Simulation summary

With HSE06, we obtain for an interstitial Al atom in h-BN (space group P6₃/mmc, hexagonal) (remark: further charges may be stable) a (3+/+) thermodynamic transition level above the valence band edge of 1.61 eV, a (3+/+) thermodynamic transition level below the conduction band edge of 3.91 eV, a (+/0) thermodynamic transition level above the valence band edge of 4.14 eV, a (+/0) thermodynamic transition level below the conduction band edge of 1.38 eV, a (0/-) thermodynamic transition level above the valence band edge of 4.70 eV and a (0/-) thermodynamic transition level below the conduction band edge of 0.82 eV. With r2SCAN + SOC, we obtain for Zr2Ni9Cu (space group P4/mmm) a m_orb(Zr) for M ∥ c of -0.002 Bohr magnetons and a m_orb(Zr) for M ∥ a of -0.002 Bohr magnetons. Calculations on Mn₂Tl₃RbCl₉ (space group P3̄m1, trigonal) with r2SCAN yield a spin-wave exchange stiffness D of 63 meV Å² and an exchange stiffness A of 0.51 pJ/m. With r2SCAN with HSE06 band edges, we obtain for substitutional Co on the Mg site in dolomite (CaMgC₂O₆) (in the growth environment that most promotes this defect) an E_form at the VBM (q = 0) of 0.03 eV. With r2SCAN with HSE06 band edges, we obtain for substitutional N on the O site in antiperovskite Na₃OCl (in the growth environment that most promotes this defect) an E_form at the VBM (q = +1) of 1.30 eV. Calculations on FeAl3 (space group P42/mnm) with HSE06 + SOC yield a ratio of electrical conductivity to relaxation time at room temperature without doping of 9e-06 ×10¹⁸ per Ω m s, a ratio of electrical conductivity to relaxation time at 600 K without doping of 0.013 ×10¹⁸ per Ω m s and a ratio of electrical conductivity to relaxation time at 900 K without doping of 0.20 ×10¹⁸ per Ω m s. With r2SCAN + SOC, we obtain for Ta2NbFe8Ga (space group P3m1) a magnetocrystalline anisotropy coefficient of -1.54 MJ/m³ and a magnetocrystalline energy of -0.19 meV per magnetic atom. Calculations on an AuGa₂ contact to AlP (001) with r2SCAN with HSE06 band edges (remark: this method failed a lab check: a barrier's change between two contacts on one III–V crystal; this method failed a lab check: a barrier's change between two nitrides or other such compounds on Si or Ge) yield an Ec − EF at the interface of 1.06 eV and an EF − Ev at the interface of 1.20 eV.